crystal  symmetry  functional  result
Zr4PtN2  Cmcm  r²SCAN  states at the Fermi level per eV per atom of its element (Zr 4d) 0.62; states at the Fermi level per eV per atom of its element (Pt 5d) 0.36; states at the Fermi level per eV per atom of its element (N 2p) 0.092
La2Ni5Cu5  Pmmm  r²SCAN  states at the Fermi level per eV per atom of its element (La 5d) 0.42; states at the Fermi level per eV per atom of its element (La 4f) 0.044; states at the Fermi level per eV per atom of its element (Ni 3d) 0.36; states at the Fermi level per eV per atom of its element (Cu 3d) 0.084